Calculated properties

crystal, space group, system, theory, shortest distance between the two Hg atoms [Å]
Nb2HgTl5S8, C2, intermediate defect pair, GGA-PBEsol, 5.524
Hg2B23P10As10Sb5, P1, closely spaced dopants, r²SCAN, 2.893